Task: estimate the PBE result for a titanium atom occupying a zirconium lattice site (3-fold site) in trigonal N₂WZr [P3] (1-in-9 replacement).
Answer: calculated occupied-unoccupied gap 0.000 eV

Q: What does PBEsol give for defect pyrochlore CsO₆W₂?
A: The density of states within about 0.4 eV of the Fermi energy is 0.503 states/eV per atom.